Simulation summary

A Cl atom (bonded to Al; accepting an H bond from O; one of 2 alike) of intact adsorbed AlCl3 on amorphous InGaZnO₄ with a surface OH density of 6.9 nm⁻² (adsorption density 0.86 nm⁻²) was studied in HSE06 ΔSCF on r²SCAN+rVV10 geometries (remark: its lab check passed, but had no case like this; one small patch, and a learned potential made the glass; the surface is metastable, as it has a lower form; a bond of the surface opens), where its BE(Cl 2p3/2) relative to E_vac of the surface prior to adsorption (single-line experimental calibration) equals 203.92 eV.